First-principles data

[GGA-PBEsol] Sc2NiIn(110) surface (space group P4/mmm, No. 123), 11.2 Å film: work function φ = 3.78 eV
[GGA-PBEsol] SrGd2O4 (space group Fd-3m, No. 227), substitutional yttrium on the strontium site, 1 in 4 (remark: doubtful): total magnetic moment per cell = 55.45 μB, highest spin magnetic moment among all atomic sites = 6.787 μB
[r²SCAN+SOC] Ca3Ir2Ge4 (space group C2/m, No. 12): DOS near EF (about ±0.2 eV) = 0.410 states/eV per atom
[r²SCAN+rVV10] NiHfAs2 (space group Pnma), (001) surface, 13.0 Å film: surface energy per unit area = 1.57 J/m2
[r²SCAN+rVV10] H4MnPO5F (space group P-1), neutral O vacancy (site 2 of 5), 24-atom cell: average outward displacement of the defect's nearest neighbors = -0.263 Å, largest atomic shift in the host crystal = 0.330 Å
[HSEsol] ZrReSe4, two-dimensional (2D) nanosheet: work function φ = 5.58 eV
[GGA-PBEsol] Nb2Pt9Au (space group P4/mmm), Ti substituting for Nb, 1 in 8: substitutional energy = -0.89 eV
[GGA-PBEsol] Mg2HgZnS4 (space group R3m, No. 160): bulk modulus K = 62 GPa
[HSE] monoclinic RhBi2(001) surface, 12.3 Å film: DOS near EF (about ±0.2 eV) = 0.385 states/eV per atom
[GGA-PBEsol] TaTi4Tl3 (space group Cmmm, No. 65): Ta–neighbour distance averaged over the 12 closest atoms = 3.009 Å
[r²SCAN] Ge5Si2 (space group Cm, No. 8), substitutional phosphorus on the silicon site (site 3 of 4), 1 in 12: unit-cell parameter a = 6.870 Å, lattice parameter b = 3.962 Å, unit cell dimension c = 22.66 Å, mean distance between the dopant and its 4 nearest neighbours = 2.398 Å, change in average atomic volume = -0.172 %
[r²SCAN+SOC] Ir3Pt (space group I4/mmm, No. 139), neutral vacant iridium site (site 2 of 2), 32-atom cell: DOS near EF (about ±0.4 eV) = 1.066 states/eV per atom
[GGA-PBEsol] Fe7Ni3(100) surface (space group C2/m, No. 12), 12.6 Å film: magnetization M = 1.93 μ_B/atom
[MS-B86bl] MnTe2 (manganese ditelluride) (space group P-3m1, No. 164), substitutional aluminum on the manganese site, 1 in 9 (remark: doubtful: it includes the strain energy of another functional's geometry): substitutional energy = 0.21 eV
[r²SCAN] RbCaCO3F (space group P-6m2, No. 187) (remark: doubtful): orientationally averaged effective hole mass (harmonic average) = 1.611 mₑ
[DFT-LDA] Y2CI2 (space group P-3m1, No. 164), neutral vacant carbon site, 45-atom cell, from the pure elements (remark: doubtful: it includes the strain energy of another functional's geometry): E_f = 0.49 eV
[TM] Ga5N2As2Sb(11-20) surface (space group R3m, No. 160), 3.7 Å film (remark: doubtful: it includes the strain energy of another functional's geometry): surface energy per unit area = 0.20 J/m2
[optB88-vdW+U] LaVO4 (lanthanum orthovanadate) (space group I4_1/a, No. 88), substitutional chlorine on the oxygen site, 12.5% Cl: total magnetic moment per cell = 1 μB, highest spin magnetic moment among all atomic sites = 0.964 μB
[r²SCAN] Sr2Au4AlSn3 (space group P-4m2, No. 115): DOS near EF (about ±0.4 eV) = 0.362 states/eV per atom
[GGA-PBEsol] SrZn2 (space group P6/mmm, No. 191): computed Eg = 0.00 eV
[rVV10] Pt3S2Se2Te2 (space group C2/m, No. 12), neutral selenium on the tellurium site, 27-atom cell: DOS near EF (about ±0.4 eV) = 0.288 states/eV per atom
[GGA-PBEsol] Ge3Si (space group R3m, No. 160), substitutional arsenic on the germanium site (site 4 of 12), 1 in 36 (remark: doubtful: it relaxed to a cell whose proportions differ from the given one's by over 8%): substitutional energy = 0.61 eV
[HISS] Sc12InAl3 (space group P4/mmm, No. 123), substitutional germanium on the aluminum site (site 2 of 2), 1 in 6: DOS near EF (about ±0.4 eV) = 1.103 states/eV per atom
[HSE] MgHf2C (space group R3m, No. 160) (remark: doubtful: it includes the strain energy of another functional's geometry): ΔEf = -0.53 eV/atom
[OFR2] MgIn5Se8 (space group I-4m2, No. 119): DOS near EF (about ±0.4 eV) = 0.222 states/eV per atom
[vdW-DF-cx] Li2ZrO3 (lithium zirconium oxide) (space group Cmmm, No. 65), (010)-oriented surface, 9.5 Å film (remark: doubtful: it includes the strain energy of another functional's geometry): surface energy per unit area = 0.79 J/m2
[TM] BaAu2SiSe4 (space group I222, No. 23): electron band mass = 0.28 mₑ
[PET-OMat-S (machine-learned potential)] CaZnAsH(11-20) surface (space group R-3m, No. 166), 8.2 Å film: surface energy per unit area = 0.58 J/m2
[r²SCAN] orthorhombic PtSi (space group Pnma), (110) surface, 4.5 Å film: work function φ = 5.06 eV [observed: PtSi (Pnma): work function 4.97 eV]
[WC] In3GaSb4 (space group Amm2): mean atomic volume = 34.8 Å^3/atom
[GGA-PBEsol] Ba2CaTaO6(010) surface (space group C2/m, No. 12), 8.9 Å film: DOS near EF (about ±0.2 eV) = 1.021 states/eV per atom
[HSEsol] WCo8(001) surface (space group I4/mmm, No. 139), 3.5 Å film: magnetization M = 1.74 μ_B/atom